rev-vdW-DF2 run on TaCp adsorbed on Si-terminated TaSi2(10-12) finished: shortest bond from adsorbate Ta to surface Si = 2.56 Å, shortest bond from adsorbate Ta to surface Ta = 3.17 Å, longest Ta-C bond length within the adsorbate = 2.43 Å, longest C-C bond length within the adsorbate = 1.43 Å